DFT results

Formula & Symmetry & Method & N(E$_F$) [per eV per atom] \\
\hline
CuPdSe3 & P21/m & r²SCAN & 0.38 \\
Gd$_2$CuSi$_3$ & Fmmm & r²SCAN & 0.25 \\
Pd$_8$ZnAs$_2$ & Cm & r²SCAN & 0.47 \\
Pd$_2$Au$_2$Zn$_7$ & C2/m & r²SCAN & 0.26 \\
LaCo$_2$Si$_4$ & Pnma & r²SCAN & 0.31 \\
Ba$_3$Mg$_9$Ag$_2$ & Immm & r²SCAN & 0.65 \\
Hf$_8$RuTe$_6$ & Pmmn & r²SCAN & 0.45 \\
ScZr2Mn & I4/mmm & r²SCAN & 1.05 \\